Simulation summary

crystal  symmetry  method  result
La<sub>5</sub>Pt<sub>4</sub>Au  Immm  DFT (r2SCAN)  d<sub>NN</sub>(La–Pt) 2.95 angstrom; d<sub>NN</sub>(La–Au) 3.03 angstrom
NbW<sub>6</sub>Mo<sub>3</sub>  P2<sub>1</sub>/m  DFT (r2SCAN)  avg. Bader vol. (Nb) 13.6 Å³; avg. Bader vol. (W) 16.9 Å³; avg. Bader vol. (Mo) 15.1 Å³